DFT results

According to DFT (r2SCAN), YPdAuZn (R3m) has an unscreened Drude plasma frequency ħω_p of 5.94 eV, a smallest principal value of unscreened ħω_p of 4.17 eV, a lowest-energy plasmon of 12.12 eV, a plasmonic quality factor −ε_1/ε_2 at 633 nm of 0.76, a solar absorptivity of the opaque material of 32 % and a T_vis of a 10 nm film of 41 %. At the DFT (r2SCAN) level, Yb2CdGe2 (P4/mbm) shows an unscreened Drude plasma frequency ħω_p of 2.92 eV, a smallest principal value of unscreened ħω_p of 2.49 eV, a lowest-energy plasmon of 13.56 eV, a solar absorptivity of the opaque material of 48 %, a T_vis of a 10 nm film of 36 % and a width of the hyperbolic region of 0.00 eV. According to DFT (r2SCAN), Ca2PtCu2 (Immm) has an unscreened Drude plasma frequency ħω_p of 5.09 eV, a smallest principal value of unscreened ħω_p of 4.04 eV, a lowest-energy plasmon of 8.72 eV, a plasmonic quality factor −ε_1/ε_2 at 633 nm of 0.51, a solar absorptivity of the opaque material of 42 % and a T_vis of a 10 nm film of 44 %. At the DFT (r2SCAN) level, SrRh2GeAs (I4mm) shows an unscreened Drude plasma frequency ħω_p of 3.46 eV, a smallest principal value of unscreened ħω_p of 3.21 eV, a lowest-energy plasmon of 13.15 eV, a solar absorptivity of the opaque material of 49 %, a T_vis of a 10 nm film of 29 % and a width of the hyperbolic region of 0.00 eV. According to r²SCAN+rVV10, AsP (R-3m) has an unscreened Drude plasma frequency ħω_p of 2.22 eV, a smallest principal value of unscreened ħω_p of 1.47 eV, a solar absorptivity of the opaque material of 52 %, a T_vis of a 10 nm film of 19 %, a width of the hyperbolic region of 0.00 eV and a mean imaginary dielectric constant ε₂ due to interband transitions at wavelengths of 800 to 2500 nm of 16. According to DFT (r2SCAN), ordered Ta0.5Nb0.5Pd3 (Pmm2) has an unscreened Drude plasma frequency ħω_p of 3.84 eV, a smallest principal value of unscreened ħω_p of 3.16 eV, a lowest-energy plasmon of 9.57 eV, a solar absorptivity of the opaque material of 44 %, a T_vis of a 10 nm film of 15 % and a width of the hyperbolic region of 0.00 eV. At the DFT (r2SCAN) level, MnInCr4S8 (F-43m) shows an unscreened Drude plasma frequency ħω_p of 2.02 eV, a lowest-energy plasmon of 19.94 eV, a solar absorptivity of the opaque material of 74 %, a T_vis of a 10 nm film of 62 % and a mean imaginary dielectric constant ε₂ due to interband transitions at wavelengths of 800 to 2500 nm of 2.2. According to DFT (r2SCAN), ordered RhIn0.5Ga0.5 (P4/mmm) has an unscreened Drude plasma frequency ħω_p of 5.41 eV, a smallest principal value of unscreened ħω_p of 5.06 eV, a lowest-energy plasmon of 17.62 eV, a solar absorptivity of the opaque material of 45 %, a T_vis of a 10 nm film of 30 % and a width of the hyperbolic region of 0.00 eV. At the r²SCAN+U level, Ba2FeReO6 (I4/mmm) shows an unscreened Drude plasma frequency ħω_p of 1.70 eV, a smallest principal value of unscreened ħω_p of 1.50 eV, a lowest-energy plasmon of 0.97 eV, a transparency window width above the plasmon energy of 1.39 eV, a solar absorptivity of the opaque material of 80 % and a T_vis of a 10 nm film of 91 %. At the DFT (r2SCAN) level, La2Pd3P (Fmmm) shows an unscreened Drude plasma frequency ħω_p of 2.32 eV, a smallest principal value of unscreened ħω_p of 1.51 eV, a lowest-energy plasmon of 11.26 eV, a solar absorptivity of the opaque material of 48 %, a T_vis of a 10 nm film of 31 % and a width of the hyperbolic region of 0.00 eV. At the DFT (r2SCAN) level, Ti4CN (P21/c) shows an unscreened Drude plasma frequency ħω_p of 3.49 eV, a smallest principal value of unscreened ħω_p of 3.31 eV, a lowest-energy plasmon of 15.32 eV, a solar absorptivity of the opaque material of 50 %, a T_vis of a 10 nm film of 27 % and a width of the hyperbolic region of 0.00 eV. According to DFT (r2SCAN), LaPtTl (P-62m) has an unscreened Drude plasma frequency ħω_p of 3.19 eV, a smallest principal value of unscreened ħω_p of 2.80 eV, a lowest-energy plasmon of 11.23 eV, a plasmonic quality factor −ε_1/ε_2 at 633 nm of 0.34, a solar absorptivity of the opaque material of 44 % and a T_vis of a 10 nm film of 28 %. According to DFT (r2SCAN), BaRh3Zn2 (P6/mmm) has an unscreened Drude plasma frequency ħω_p of 3.43 eV, a smallest principal value of unscreened ħω_p of 3.35 eV, a lowest-energy plasmon of 10.97 eV, a plasmonic quality factor −ε_1/ε_2 at 633 nm of 0.59, a solar absorptivity of the opaque material of 37 % and a T_vis of a 10 nm film of 32 %. At the DFT (r2SCAN) level, Zr2Zn2Ga (Cmmm) shows an unscreened Drude plasma frequency ħω_p of 3.33 eV, a smallest principal value of unscreened ħω_p of 3.00 eV, a lowest-energy plasmon of 15.92 eV, a solar absorptivity of the opaque material of 46 %, a T_vis of a 10 nm film of 26 % and a width of the hyperbolic region of 0.00 eV. According to DFT (r2SCAN), Sr2Cu4GaGe3 (P-4m2) has an unscreened Drude plasma frequency ħω_p of 5.50 eV, a smallest principal value of unscreened ħω_p of 4.84 eV, a lowest-energy plasmon of 13.53 eV, a plasmonic quality factor −ε_1/ε_2 at 633 nm of 0.83, a solar absorptivity of the opaque material of 35 % and a T_vis of a 10 nm film of 43 %. According to DFT (r2SCAN), Nb5GaAs2 (I4/mcm) has an unscreened Drude plasma frequency ħω_p of 3.27 eV, a smallest principal value of unscreened ħω_p of 3.01 eV, a lowest-energy plasmon of 20.73 eV, a solar absorptivity of the opaque material of 41 %, a T_vis of a 10 nm film of 18 % and a width of the hyperbolic region of 0.00 eV. At the DFT (r2SCAN) level, Pd2AuSe3 (P-3m1) shows an unscreened Drude plasma frequency ħω_p of 2.97 eV, a smallest principal value of unscreened ħω_p of 2.19 eV, a lowest-energy plasmon of 18.22 eV, a plasmonic quality factor −ε_1/ε_2 at 633 nm of 0.07, a solar absorptivity of the opaque material of 40 % and a T_vis of a 10 nm film of 17 %. According to DFT (r2SCAN), TiPd3In (C2/c) has an unscreened Drude plasma frequency ħω_p of 2.71 eV, a smallest principal value of unscreened ħω_p of 2.06 eV, a lowest-energy plasmon of 10.50 eV, a solar absorptivity of the opaque material of 42 %, a T_vis of a 10 nm film of 21 % and a width of the hyperbolic region of 0.00 eV. At the DFT (r2SCAN) level, LaPd2Si2 (I4/mmm) shows an unscreened Drude plasma frequency ħω_p of 5.23 eV, a smallest principal value of unscreened ħω_p of 4.57 eV, a lowest-energy plasmon of 14.33 eV, a plasmonic quality factor −ε_1/ε_2 at 633 nm of 0.35, a solar absorptivity of the opaque material of 42 % and a T_vis of a 10 nm film of 44 %. According to DFT (r2SCAN), D024 ZrPd3 (P63/mmc) has an unscreened Drude plasma frequency ħω_p of 2.93 eV, a smallest principal value of unscreened ħω_p of 2.78 eV, a lowest-energy plasmon of 9.67 eV, a solar absorptivity of the opaque material of 45 %, a T_vis of a 10 nm film of 9 % and a width of the hyperbolic region of 0.00 eV. According to r²SCAN+rVV10, Th3P4-type La3Te4 has an unscreened Drude plasma frequency ħω_p of 2.08 eV, a lowest-energy plasmon of 15.01 eV, a solar absorptivity of the opaque material of 69 %, a T_vis of a 10 nm film of 49 % and a mean imaginary dielectric constant ε₂ due to interband transitions at wavelengths of 800 to 2500 nm of 5.2. According to DFT (r2SCAN), NbNi5 (F-43m) has an unscreened Drude plasma frequency ħω_p of 3.10 eV, a lowest-energy plasmon of 9.68 eV, a plasmonic quality factor −ε_1/ε_2 at 633 nm of 0.32, a solar absorptivity of the opaque material of 33 %, a T_vis of a 10 nm film of 16 % and a mean imaginary dielectric constant ε₂ due to interband transitions at wavelengths of 800 to 2500 nm of 76. At the DFT (r2SCAN) level, LaPdAgSi2 (I-4m2) shows an unscreened Drude plasma frequency ħω_p of 5.17 eV, a smallest principal value of unscreened ħω_p of 4.73 eV, a lowest-energy plasmon of 14.10 eV, a solar absorptivity of the opaque material of 46 %, a T_vis of a 10 nm film of 34 % and a width of the hyperbolic region of 0.00 eV. According to DFT (r2SCAN), Pd2CuIn3 (P4/mmm) has an unscreened Drude plasma frequency ħω_p of 6.72 eV, a smallest principal value of unscreened ħω_p of 5.62 eV, a lowest-energy plasmon of 11.57 eV, a plasmonic quality factor −ε_1/ε_2 at 633 nm of 0.67, a solar absorptivity of the opaque material of 28 % and a T_vis of a 10 nm film of 29 %. At the DFT (r2SCAN) level, NiPd3As2 (Ibam) shows an unscreened Drude plasma frequency ħω_p of 4.05 eV, a smallest principal value of unscreened ħω_p of 3.73 eV, a lowest-energy plasmon of 15.98 eV, a plasmonic quality factor −ε_1/ε_2 at 633 nm of 0.05, a solar absorptivity of the opaque material of 42 % and a T_vis of a 10 nm film of 31 %. At the DFT (r2SCAN) level, Ca2Ir3PtGa4 (P-4m2) shows an unscreened Drude plasma frequency ħω_p of 4.18 eV, a smallest principal value of unscreened ħω_p of 3.27 eV, a lowest-energy plasmon of 14.04 eV, a plasmonic quality factor −ε_1/ε_2 at 633 nm of 0.21, a solar absorptivity of the opaque material of 38 % and a T_vis of a 10 nm film of 22 %. According to DFT (r2SCAN), CaRhPd2Ga4 (R-3m) has an unscreened Drude plasma frequency ħω_p of 4.97 eV, a smallest principal value of unscreened ħω_p of 3.06 eV, a lowest-energy plasmon of 13.98 eV, a plasmonic quality factor −ε_1/ε_2 at 633 nm of 0.27, a solar absorptivity of the opaque material of 42 % and a T_vis of a 10 nm film of 36 %. According to DFT (r2SCAN), La6MgIn5 (Cmmm) has an unscreened Drude plasma frequency ħω_p of 2.46 eV, a smallest principal value of unscreened ħω_p of 2.33 eV, a lowest-energy plasmon of 11.36 eV, a plasmonic quality factor −ε_1/ε_2 at 633 nm of 0.06, a solar absorptivity of the opaque material of 40 % and a T_vis of a 10 nm film of 21 %. At the DFT (r2SCAN) level, CaCu4As2 (P42/mnm) shows an unscreened Drude plasma frequency ħω_p of 3.19 eV, a smallest principal value of unscreened ħω_p of 2.61 eV, a lowest-energy plasmon of 16.02 eV, a solar absorptivity of the opaque material of 52 %, a T_vis of a 10 nm film of 23 % and a width of the hyperbolic region of 0.05 eV. At the DFT (r2SCAN) level, CuIn3 (Pnma) shows an unscreened Drude plasma frequency ħω_p of 6.95 eV, a smallest principal value of unscreened ħω_p of 5.50 eV, a lowest-energy plasmon of 11.52 eV, a plasmonic quality factor −ε_1/ε_2 at 633 nm of 2.0, a solar absorptivity of the opaque material of 13 % and a T_vis of a 10 nm film of 14 %. At the DFT (r2SCAN) level, TaNb2In (Cmmm) shows an unscreened Drude plasma frequency ħω_p of 5.48 eV, a smallest principal value of unscreened ħω_p of 4.21 eV, a lowest-energy plasmon of 19.08 eV, a solar absorptivity of the opaque material of 39 %, a T_vis of a 10 nm film of 20 % and a width of the hyperbolic region of 0.00 eV. At the DFT (r2SCAN) level, Mg2Pd2Zn (Immm) shows an unscreened Drude plasma frequency ħω_p of 6.83 eV, a smallest principal value of unscreened ħω_p of 5.37 eV, a lowest-energy plasmon of 8.73 eV, a plasmonic quality factor −ε_1/ε_2 at 633 nm of 0.73, a solar absorptivity of the opaque material of 29 % and a T_vis of a 10 nm film of 39 %.